Calculated properties

BiNaSTe (R3m) / HSE / theoretical energy gap 2.0 eV